[MS1] tetragonal Zr3HfCN3 (P4mm, #99): volume = 12.2 Å³/atom
[DFT (PBEsol)] tetragonal MgZn4Se2Te3 (I-4m2, #119): volume = 26.4 Å³/atom